{"compound": "LiSr2ReO6", "space_group": "I4/m", "method": "HSE06 hybrid DFT", "theoretical electronic band gap [eV]": 3.3}
{"compound": "K3NbO2(O2)2", "space_group": "Imm2", "method": "HSE06 hybrid DFT", "theoretical electronic band gap [eV]": 4.8}
{"compound": "Fe5Co3", "space_group": "P4/mbm", "method": "r2SCAN meta-GGA", "theoretical electronic band gap [eV]": 0.0}
{"compound": "Mg6ZnMnO8", "space_group": "P4/mmm", "method": "r2SCAN+U", "theoretical electronic band gap [eV]": 2.5}